First-principles data

| Formula | Symmetry | Method | Result |
|---|---|---|---|
| LuPd2Si | Pnma | r²SCAN | square root of the Fermi-surface average of v_F² 3.92 10⁵ m/s; Drude plasma frequency for E ∥ a 2.32 eV; plasma energy along the b direction 3.31 eV; plasma energy along the c direction 2.20 eV |
| SnTaS2 | P6_3/mmc | r²SCAN | square root of the Fermi-surface average of v_F² 8.24 10⁵ m/s; Drude plasma frequency for E ∥ a 5.01 eV; plasma energy along the b direction 5.01 eV; plasma energy along the c direction 2.52 eV |
| Cu5GaP | P4/mmm | r²SCAN | square root of the Fermi-surface average of v_F² 8.36 10⁵ m/s; Drude plasma frequency for E ∥ a 6.61 eV; plasma energy along the b direction 6.61 eV; plasma energy along the c direction 6.13 eV |
| AgZn3 | P-6m2 | r²SCAN | square root of the Fermi-surface average of v_F² 12.99 10⁵ m/s; Drude plasma frequency for E ∥ a 8.16 eV; plasma energy along the b direction 8.16 eV; plasma energy along the c direction 8.32 eV |
| Sb10Te3 | R-3m | a sum over the Fermi surface (r2SCAN on r2SCAN+D4's structure, without spin-orbit coupling) | square root of the Fermi-surface average of v_F² 5.61 10⁵ m/s; ρλ figure of merit 190.0 10⁻¹⁶ Ω m²; minimum ρλ over the transport axes 154.7 10⁻¹⁶ Ω m²; ρ_0λ along the worst transport axis 348.7 10⁻¹⁶ Ω m²; transport spin polarisation P_t (negative for minority spin) 0.00 % |
| molybdenum triboride | R-3m | r²SCAN | square root of the Fermi-surface average of v_F² 5.29 10⁵ m/s; Drude plasma frequency for E ∥ a 2.96 eV; plasma energy along the b direction 2.96 eV; plasma energy along the c direction 3.00 eV |
| Ti3PdAl4 | P4/mmm | r²SCAN | square root of the Fermi-surface average of v_F² 3.92 10⁵ m/s; Drude plasma frequency for E ∥ a 4.04 eV; plasma energy along the b direction 4.04 eV; plasma energy along the c direction 3.70 eV |
| TaNiPt2 | Pmmn | r²SCAN | square root of the Fermi-surface average of v_F² 4.19 10⁵ m/s; Drude plasma frequency for E ∥ a 4.67 eV; plasma energy along the b direction 4.12 eV; plasma energy along the c direction 2.64 eV |
| RuRh4 | R-3m | r²SCAN | square root of the Fermi-surface average of v_F² 5.65 10⁵ m/s; Drude plasma frequency for E ∥ a 9.12 eV; plasma energy along the b direction 9.12 eV; plasma energy along the c direction 6.95 eV |
| YRh2B2C | I4/mmm | r²SCAN | square root of the Fermi-surface average of v_F² 5.41 10⁵ m/s; Drude plasma frequency for E ∥ a 4.78 eV; plasma energy along the b direction 4.78 eV; plasma energy along the c direction 4.33 eV |
| Ti2Tc3 | I4/mmm | r²SCAN | square root of the Fermi-surface average of v_F² 6.03 10⁵ m/s; Drude plasma frequency for E ∥ a 5.44 eV; plasma energy along the b direction 5.44 eV; plasma energy along the c direction 4.17 eV |
| NaHf3N4 | P6_3/mmc | r²SCAN | square root of the Fermi-surface average of v_F² 5.95 10⁵ m/s; Drude plasma frequency for E ∥ a 4.07 eV; plasma energy along the b direction 4.07 eV; plasma energy along the c direction 0.75 eV |
| Nb2B | I4/mcm | r²SCAN | square root of the Fermi-surface average of v_F² 4.43 10⁵ m/s; Drude plasma frequency for E ∥ a 4.10 eV; plasma energy along the b direction 4.10 eV; plasma energy along the c direction 5.27 eV |
| ZnHf4N3 | P6_3/mmc | r²SCAN | square root of the Fermi-surface average of v_F² 4.01 10⁵ m/s; Drude plasma frequency for E ∥ a 3.39 eV; plasma energy along the b direction 3.39 eV; plasma energy along the c direction 3.09 eV |
| D0a MoNi3 | - | r²SCAN | square root of the Fermi-surface average of v_F² 2.94 10⁵ m/s; Drude plasma frequency for E ∥ a 2.74 eV; plasma energy along the b direction 5.69 eV; plasma energy along the c direction 2.40 eV |
| KBa2Nb3O9 | P-3m1 | r²SCAN | square root of the Fermi-surface average of v_F² 6.07 10⁵ m/s; Drude plasma frequency for E ∥ a 3.80 eV; plasma energy along the b direction 3.80 eV; plasma energy along the c direction 3.66 eV |